First-principles data

Calculations on pyridine adsorbed on AlN(0001), with three F for every four top Al atoms (molecular adsorption, coverage 1.00 nm⁻²) with r2SCAN+rVV10 (remark: the slab has an unscreened polarization field; a bond of the surface opens) yield a shortest bond from adsorbate N to surface Al of 1.96 Å, a largest change in C-C bond length on adsorption of -0.017 Å and a largest change in C-N bond length on adsorption of 0.013 Å.
With rev-vdW-DF2, we obtain for N(CH₃)₂ on Al/Cu-terminated θ-CuAl₂(101) a shortest bond from adsorbate N to surface Al of 1.90 Å, a shortest bond from adsorbate N to surface Cu of 2.10 Å, a longest C-H bond length within the adsorbate of 1.11 Å and a C-N bond length within the adsorbate of 1.47 Å.